r2SCAN on HSE06 geometries run on monoclinic ZrO2 (P21/c), C on O's site next to Sc on Zr's site, charge +1, spin 1, on the O site with 3 Zr at a mean 2.09 Å, about C1 symmetry, nucleus: Zr with 6 O at 2.10 to 2.23 Å and 1 C at 2.37 Å, 2.37 Å from the atom with the most spin finished: ⁹¹Zr quadrupole coupling constant CQ = -38.4 MHz, atomic spin population (Voronoi partitioning) = 0.086 electrons
DD-r2SCAN run on rutile GeO2 (P42/mnm), Ga on Ge's site, net spin 1 μB at charge 0 and 0 μB at charge -1 finished: generalised configuration coordinate offset ΔQ between the 0 and -1 charge states = 2.38 amu^½ Å, maximum ionic displacement between the 0 and -1 charge states = 0.18 Å
HSE06-D3(BJ)//r2SCAN+rVV10 run on (01-12) surface of GaF3 with one extra GaF3 unit, reaction Ga(NMe2)* + F* + HNMe2(g) → Ga(NMe2)2* + HF(g) at the added Ga atom (originally bonded to 6 F), 2.01 nm² surface cell (remark: not checked against measurements; a state may be metastable) finished: ΔE of ligand uptake = -0.31 eV
PBEsol on rescaled r2SCAN geometries run on hexagonal Ti2AlC (P6_3/mmc, #194), phosphorus interstitial defect, p(P2) = 1 bar, compound formation neglected (remark: not checked against measurements; beyond the dilute limit, so only a formal value) finished: log10 of the phosphorus solubility (atoms per host atom) at 100 °C = 17.1, log10 of the phosphorus solubility (atoms per host atom) at 400 °C = 7.3, log10 of the phosphorus solubility (atoms per host atom) at 800 °C = 2.9
r2SCAN molecular dynamics run on dimerized Si0.5Ge0.5(100) (2×1) with one Cl adsorbed on every dimer atom, one impact of a neutral 5 eV H atom, straight down the normal, aimed 0.53 Å off the Cl atom sitting 2.0 Å above the top and 1.22 Å off the Ge atom at the top, slab at 0 K, depth measured downward from the host's highest atom, negative above (remark: one trajectory, not a mean) finished: potential energy gained by the system at time 0.3 fs = -0.02 eV, potential energy gained by the system at time 2.3 fs = 0.00 eV, potential energy gained by the system at time 4.4 fs = 0.08 eV, potential energy gained by the system at time 6.4 fs = 0.89 eV, potential energy gained by the system at time 7.5 fs = 3.41 eV, potential energy gained by the system at time 9.3 fs = 0.37 eV
r²SCAN run on N on Si's site near the interface of pseudomorphic Si0.75Ge0.25 on Si(001), 3.1 Å into the Si0.75Ge0.25 from interface 1 (remark: one site in one model; the same calculation in HSE06 missed its lab check) finished: Fermi level position above the Si0.75Ge0.25 VBM where the stable charge state changes between 0 and -1 = 0.38 eV
transition-state theory on PBEsol with r2SCAN+rVV10's prefactor run on single gold adatom at a close-packed step of Al(100) (remark: the same calculation in r2SCAN+rVV10 missed its lab check on barriers) finished: k_edge per path for hopping along the step foot (T = 25 °C) = 1500 s⁻¹, k_edge per path for hopping along the step foot (T = 100 °C) = 110000 s⁻¹, k_edge per path for hopping along the step foot (T = 250 °C) = 1.4e+07 s⁻¹, k_edge per path for hopping along the step foot (T = 400 °C) = 2.1e+08 s⁻¹
PBEsol on HSE06 geometries run on alpha-GaN, germanium-for-gallium substitution next to a calcium-for-gallium substitution, charge +1, spin 1/2, about C1 symmetry, nucleus: Ga with 4 N at 1.93 to 1.95 Å, 3.37 Å from the atom with the most spin (remark: the isotropic part lacks core polarization) finished: isotropic hyperfine parameter a(⁶⁹Ga) = -15.1 MHz, axial hyperfine coupling constant b of ⁶⁹Ga (with A∥ = a + 2b) = 0.56 MHz
HSE run on α-quartz SiO2, oxygen vacancy next to a zirconium-for-silicon substitution, M_tot = 0 μ_B at q = 0, M_tot = 1 μ_B at q = -1 (remark: such barriers missed their lab check, and real ones can be far lower) finished: classical electron trapping barrier from configuration-coordinate potential energy curves, defect charge 0 before capture = 0.00 eV, nonradiative electron capture barrier in the Marcus approximation, charge state 0 before capture = 0.00 eV
DD-RSH-CAM run on YAl3N4 (Cm), Pt on Y's site, an ordered alloy finished: Pt–N nearest-neighbour bond length for charge -3 = 2.04 Å, Pt displacement from the ideal lattice site, charge state -3 = 0.75 Å
r2SCAN+rVV10 run on ZrO2 in the polar orthorhombic Pca2_1 structure with La replacing 6.25% and Sc replacing 6.25% of the cations, charge-balanced by vacancies on 3.12% of the O sites, stress-free, one Zr28La2Sc2O62 SQS, monodomain, 1 = long axis, 3 = polarization direction with fluorite as the nonpolar reference (remark: not checked against measurements; a more distorted form of the stress-free polar phase is lower) finished: elastic tensor component C44 = 75 GPa, elastic tensor component C55 = 66 GPa, elastic tensor component C66 = 96 GPa
r2SCAN ΔSCF on r2SCAN+rVV10 geometries run on bare Mo(110), C atom (bonded to 3 H and N; one of 4 alike) of intact adsorbed Hf(NEtMe)4, coverage 0.65 per nm² (remark: its lab check passed, but had no case like this) finished: C 1s binding energy (referenced to the Fermi level, calibrated to one measured line) = 285.60 eV
RPBE on rescaled r2SCAN geometries run on tetragonal IrO2 (P4_2/mnm, #136), B bound to the Ir vacancy, B neighboring 3 O, incl. Ir vacancy formation, μ_B from B2H6 with H2 as product, μ_Ir from pure Ir (remark: not checked against measurements) finished: solution energy without ZPE correction = -1.70 eV, solution energy including r2SCAN zero-point energy = -1.98 eV
DD-PBE0 on HSE06 geometries run on wurtzite AlN (P63mc), Hf on Al's site next to Si on Al's site, charge +1, spin 1/2, about C1 symmetry, nucleus: Si with 4 N at 1.73 to 1.78 Å, part of the defect, 3.25 Å from the atom with the most spin (remark: sensitive to the k-mesh; the isotropic part lacks core polarization) finished: isotropic HFCC of ²⁹Si = -76.5 MHz, b(²⁹Si) (A∥ = a + 2b) = -2.92 MHz
optB88-vdW//rev-vdW-DF2 run on reaction AlH3(N(CH3)3)* → AlH2(N(CH3)3)* + H* on Al/Ir-terminated IrAl(110) precovered with 9.8 F per nm², surface cell area 1.02 nm² (remark: the same calculation in rev-vdW-DF2 missed its lab check on clean surfaces' barriers; the layer has a lower arrangement that the search missed; the surface itself rearranges; counts from the reactant's rearranged layer; the top may be too high, as its layer is in a higher form than the reactant's; the search may have missed a lower arrangement of the layer; may include a further rebuilding of the surface; the clean surface's value is doubtful) finished: ΔΔE_TS (covered − clean, each vs. gas phase) = -1.18 eV
r2SCAN+rVV10 on rescaled rev-vdW-DF2 geometries run on atomic B on the Si-terminated ZrSi2(021) surface, axes c < a < b, 1.6 B atoms/nm², most stable site (remark: the same calculation in rev-vdW-DF2 missed its lab check on pure metals) finished: adsorption energy for BH3(g) + * → B* + 3/2 H2(g) (negative if exothermic) = -0.75 eV
r2SCAN+rVV10 run on GaN with dual cation substitution by Zn (8.33%) and Si (8.33%) in the layered-hexagonal (h-BN-type) phase, layers held planar, epitaxial constraint: wurtzite-phase (0001), biaxial strain +2%, single quasirandom configuration, Ga40Zn4Si4N48 (remark: not checked against measurements) finished: relative energy with respect to the wurtzite film = 459.7 meV per formula unit
HISS run on 4H-SiC, magnesium-for-silicon substitution next to a boron-for-carbon substitution, on the quasi-cubic site of C and the quasi-cubic site of Si, net spin 1 μB at charge -2 and 0 μB at charge -3 (remark: the pair isn't bound at some charges; such values missed their lab check) finished: vertical absorption energy for exciting an electron from the defect at charge -3 to the conduction band = 0.60 eV, classical (Franck-Condon) emission energy for radiative hole capture at charge -3 = 3.08 eV
harmonic transition-state theory on optB88-vdW//rev-vdW-DF2 run on reaction Ti(N(CH3)2)2Cl2* + Si* → Ti(N(CH3)2)2Cl* + SiCl* on Si-terminated C49-TiSi2(021) (axes a < c < b) (remark: the same calculation in rev-vdW-DF2 missed its lab check on barriers) finished: log₁₀(k1/s⁻¹), forward step, per site with θ = 1 for each adsorbed reactant, T = 200 °C = 5.8, log₁₀(k1/s⁻¹), forward step, per site with θ = 1 for each adsorbed reactant, T = 300 °C = 6.9, log₁₀(k1/s⁻¹), forward step, per site with θ = 1 for each adsorbed reactant, T = 400 °C = 7.6, common logarithm of the rate constant of the back reaction in s⁻¹ per site, at 300 °C and unit coverages = 5.7
ωB97M-V/SMD//B3LYP-D4 with no outer waters run on [Ru(C2H3O2)3(H2O)3]⁰(aq), octahedral, doublet, ligand bound by 3 carboxyl O; ligand, in any protonation state: acetate finished: HOMO energy = -9.228 eV, energy of the lowest unoccupied molecular orbital (which may be diffuse) = -0.917 eV, continuum solvation free energy ΔG_solv = -80.6 kJ mol⁻¹, dipole moment = 2.36 D
r2SCAN ΔSCF run on tetragonal SrTiO3, rhenium-for-titanium substitution, charge +3, atom: O with 1 Re at 1.87 Å, 1 Ti at 2.13 Å and 4 Sr at 2.75 to 2.93 Å, 1.9 Å from the defect (remark: such values missed their lab check) finished: O 1s initial-state CLS vs. the equivalent site in defect-free bulk = 1.23 eV
DD-r2SCAN run on bixbyite In2O3 (Ia-3), Hf on In's site next to a vacancy of O, on the In site with 6 O neighbours at a mean 2.19 Å, net spin 0 μB at charge +3 and 1 μB at charge +2 (remark: the pair isn't bound at some charges) finished: generalised configuration coordinate offset ΔQ between the +3 and +2 charge states = 3.24 amu^½ Å, maximum ionic displacement between the +3 and +2 charge states = 0.20 Å
ωB97X-D3(BJ) run on gaseous Mo(SiClF2)Cp2Cl finished: dipole moment = 7.47 D
r²SCAN run on a-InGaZnO (In:Ga:Zn = 1:1:4), O atom (neighbours Zn at 1.94 Å (which has 5 O), Zn at 2.02 Å (4 O), In at 2.08 Å (5 O), Zn at 2.19 Å (4 O); 2.21 Å from the defect) at an O vacancy with one H 4.2 Å away (charge -1; as H on metal; the missing O was bonded to 1 In and 3 Zn; the metals nearest to the vacant site are Ga at 1.5 Å, In at 1.8 Å, Zn at 2.5 Å, Zn at 2.6 Å and Zn at 3.3 Å) (remark: not checked against measurements; a learned potential made the glass; metals trap two of the electrons, and in HSE06 such forms are almost never as stable as charge +1; without the cell's charged background, about 0.2 eV higher per unit of positive charge; with the core hole its sign may differ) finished: initial-state O 1s core-level binding energy shift relative to the O average in the defect-free film = -1.10 eV, initial-state ΔBE(O 1s) vs. the same atom without the defect = -0.71 eV
HSE06 on r2SCAN geometries run on amorphous indium-gallium oxide (1:2 In:Ga), In atom (bonded to 4 O; to 5 O without the defect; 3.68 Å from the defect) at an O vacancy (charge 0; the missing O was bonded to 3 Ga; nearest metals Ga at 1.4 Å, Ga at 1.6 Å, Ga at 2.3 Å, In at 3.2 Å and In at 3.7 Å) (remark: such values missed their lab check, which had only other elements; a learned potential made the glass; includes a lasting rearrangement of the glass) finished: indium-115 quadrupolar coupling C_Q = -374 MHz
RPBE on r2SCAN geometries run on cubic OsAl (Pm-3m, #221), vacancy-assisted tungsten migration, W substituting for Os together with an Os vacancy as the initial state, whose lowest-energy solute-vacancy complex places W on an Al site (remark: the same calculation in r2SCAN missed its lab check; may not be converged with the cell's size; an upper bound) finished: activation energy of diffusion at a fixed vacancy concentration = 2.42 eV
PBEsol on HSE06 geometries run on diamond cubic Si, selenium substitutional next to a gold substitutional, charge 0, spin 1/2, about Cs symmetry, nucleus: Si with 4 Si at 2.36 to 2.37 Å, 5.9 Å from the atom with the most spin, mean of 2 alike (remark: not a gapped ground state in this method; sensitive to the k-mesh; the isotropic part lacks core polarization) finished: isotropic HFCC of ²⁹Si = -27.7 MHz, b(²⁹Si) (A∥ = a + 2b) = -3.49 MHz
HSE06 ΔSCF on r2SCAN geometries run on amorphous indium-zinc oxide (1:5 In:Zn), O atom (neighbours Zn at 1.97 Å (which has 4 O), Zn at 2.01 Å (5 O), Zn at 2.01 Å (4 O), In at 2.21 Å (5 O)), undefected host, quenched structure no. 4 (remark: not checked against measurements; a learned potential made the glass) finished: XPS chemical shift ΔEb of the O 1s level relative to its mean in the defect-free film = -0.02 eV
ωB97M-V/SMD//B3LYP-D4 run on aqueous cleavage of the Si-O bond of SiF-O at a corner of the prism Si6O9, on the edge between its two triangles, whose other corners bear H (a cluster model of SiO2) by OH⁻, explicit solvation by 3 further H2O, 1 mol dm⁻³ etchant, by an associative mechanism (remark: this method missed its lab check) finished: free energy of activation ΔG_act (25 °C, max. rise from reactants or any prior minimum) = 46.8 kJ mol⁻¹, log10(k_Eyring/s⁻¹) per bond at 25 °C with 1 mol/L etchant = 4.6, base-10 logarithm of the second-order rate constant per bond in L/(mol·s) from the Eyring equation at 25 °C and infinite dilution = 4.6
r2SCAN+rVV10 run on MgO/CaO superlattice (rock salt, (111) orientation), 2 + 2 cation planes per period, cell relaxed to zero stress, R-3m (remark: not checked against measurements) finished: average length of the bonds to magnesium = 2.176 Å, minimum Mg bond distance d_min = 2.174 Å, CN_eff(Mg) = 6, maximum Mg displacement from the ideal position = 0.12 Å, average length of the bonds to calcium = 2.323 Å, minimum Ca bond distance d_min = 2.323 Å
rev-vdW-DF2 run on dissociation of adsorbed CH3CH(CH3)NCHCHNC(CH2)CH3 into CH3C(CH2)NCHCHNC(CH3)CH3* and H* on Al-terminated NiAl(100) finished: TS C···H distance (bond cleavage) = 1.56 Å, magnitude of the imaginary vibrational wavenumber at the saddle point, slab kept rigid = 653 1/cm, net adsorbate charge at the transition state from Bader analysis = -3.08 e, ZPE correction to the forward barrier = -0.15 eV
r2SCAN+rVV10 run on lone gallium adatom on bare cubic-phase TaN(100) with a distorted structure (remark: this method missed its lab check on metal adatoms; the slab's magnetism may be an artefact; a soft, vacancy-free slab, unlike the real crystal) finished: energy change on adsorbing an isolated atom on the surface (negative if bound) = -2.829 eV